Calculated properties

binary-encounter-Bethe (BEB) theory on G0W0 levels//ωB97X-D3(BJ) gives gaseous Ta(OMe)5 (name: pentamethoxotantalum) (remark: not checked against measurements) a peak total electron-impact ionization cross section of 29.6 Å² and an electron energy at the peak of the ionization cross section of 82 eV.

RPBE//rev-vdW-DF2 gives the reaction SiH3Cl* → SiH3* + Cl* on Si-terminated tetragonal MoSi2(112) precovered with 2.4 (CH3)3CN per nm² (1.65 nm² cell) (remark: the barrier may be too low, as DFT didn't follow the whole path) a reverse activation barrier from the separately adsorbed products of 1.83 eV and an energy of the transition state relative to the gas-phase reactant of 1.85 eV.

RPBE//r2SCAN+rVV10 predicts that the reaction O-BH2* + NH3 → O-BH(NH2)* + H2 (co-reactant's ligand exchange; following O-H* + BH3 → O-BH2* + H2; the grafted B is bonded to one O of the surface) on α-cristobalite SiO₂(101) with a single-silanol density of 4.9 nm⁻² (1.63 nm² surface cell) (remark: not checked against measurements) has an adsorption energy before reaction (negative if bound) of -0.89 eV, a reaction energy (from the separated reactants to the separated products) of -1.08 eV, a reaction energy (from the separated reactants to the adsorbed products, before desorption) of -1.08 eV and a desorption energy of the gaseous product of 0.00 eV.

ωB97M-V//ωB97X-D3(BJ) predicts that gaseous Mn(OH)(acac) (name: (acetylacetonato)(hydroxo)manganese) (remark: not checked against measurements) has a vertical ionization energy of 8.62 eV and an adiabatic ionization energy of 7.63 eV.

PBE0-D3(BJ)//ωB97X-D3(BJ) predicts that the gas-phase ligand exchange Ir(acac)3 + BH3 → IrH(acac)2 + BH2OC(CH3)(CHC(CH3)(O)) (acac: acetylacetonate) (remark: not checked against measurements) has a transition-state enthalpy at 298 K (relative to the separated reactants, singlet path, step 1 of 2) of 14.9 kJ/mol.

r2SCAN+rVV10//rev-vdW-DF2 gives CH₃CH₂I* → CH₂CH₂I* + H* on Ru(0001) already carrying 11.8 × 10¹⁴ F adatoms/cm² (1.02 nm² surface supercell) (remark: the same calculation in rev-vdW-DF2 missed its lab check on clean surfaces' barriers; the barrier may be far too high, as the path may not begin at the reactant's lowest pose; the top lies below the separated reactants or products) an activation barrier from the adsorbed reactant of 1.61 eV, a reverse activation barrier from the separately adsorbed products of -0.06 eV and an energy of the transition state relative to the gas-phase reactant of 0.18 eV.

harmonic transition-state theory on optB88-vdW//rev-vdW-DF2 gives SiH₂I₂(ads) → SiH₂I(ads) + I(ads) on NiSi₂(111) (Si termination, Cl precoverage 7.8 nm⁻²) (1.15 nm² surface supercell) (remark: the same calculation in rev-vdW-DF2 missed its lab check on clean surfaces' barriers; the surface itself rearranges; the layer rearranges into a higher form than its reference, and a lower one may exist; the barrier may be too high, as the path starts above the reactants' lowest state) a log10 of the backward rate constant in s⁻¹ (300 °C, per site at unit coverages) of 3.8.

r²SCAN predicts that an In atom (neighbours O at 2.09, 2.09 and 2.18 Å; H at 2.00 Å; nearest metal In at 2.98 Å; 1.88 Å from the defect) with the most spin in its sphere at an O vacancy holding one H (charge 0; as H on metal; the missing O was bonded to 4 In; nearest metals In at 1.9 Å, In at 2.0 Å, In at 2.5 Å, In at 2.9 Å and In at 4.1 Å) in amorphous mixed oxide of indium, gallium and zinc in the atomic proportions 10:1:1 (remark: not checked against measurements; a learned potential made the glass; it may ionize in a larger cell; this method's Ga and In couplings were 30 to 70% too small in two measured radicals; the isotropic part lacks core polarization; this form is never the stable one in HSE06) has an isotropic ¹¹⁵In hyperfine coupling of 1779 MHz, a principal ¹¹⁵In hyperfine value (smallest in size) of 1706 MHz, a principal ¹¹⁵In hyperfine value (middle in size) of 1717 MHz and a principal ¹¹⁵In hyperfine value (largest in size) of 1916 MHz.

HSE gives a Zn atom (bonded to 3 O at 1.99 to 2.10 Å and 1 Ga at 2.46 Å; 1.8 Å from the defect's centre; 3.9 Å into the amorphous InGaZnO4 from the interface) at an O vacancy (charge 0; 3.9 Å into the amorphous InGaZnO4 from the interface) in a stack of amorphous Al2O3 on amorphous InGaZnO4 (remark: one small model of the interface; includes a wider rearrangement of the stack) an intrinsic-atomic-orbital (IAO) charge of Zn (ground state) of 1.41 e.

harmonic transition-state theory on r2SCAN+rVV10//rev-vdW-DF2 gives the formation of HCO* and OH* from HCOOH* on molybdenum (321) precovered with (CH₃)₃CN at an areal density of 3.0 × 10¹⁴ cm⁻² (1.67 nm² surface supercell) (remark: the same calculation in rev-vdW-DF2 missed its lab check on clean surfaces' barriers; the layer has a lower arrangement that the search missed; counts from the reactant's rearranged layer; the top may be too high, as its layer is in a higher form than the reactant's; the search may have missed a lower arrangement of the layer) a log10 of the backward rate constant in s⁻¹ (300 °C, per site at unit coverages) of -8.8.

HSE predicts that the point defect Si_F in trigonal yttrium oxide fluoride (remark: a charge may not be stable; the carriers may be the host's own; the host's gap may be too narrow) has a transition level below conduction band (-3/-4) of 0.01 eV.

harmonic transition-state theory on r2SCAN+rVV10//rev-vdW-DF2 predicts that the reaction C2H5* → CH3CH* + H* on Si-terminated HfSi(210) (axes b < c < a) (remark: the same calculation in rev-vdW-DF2 missed its lab check on barriers) has a log10 of the forward rate constant in s⁻¹ (200 °C) of 6.8, a log10 of the forward rate constant in s⁻¹ (300 °C) of 7.8, a log10 of the forward rate constant in s⁻¹ (400 °C) of 8.5 and a log10 of the backward rate constant in s⁻¹ (300 °C, per site at unit coverages) of 3.6.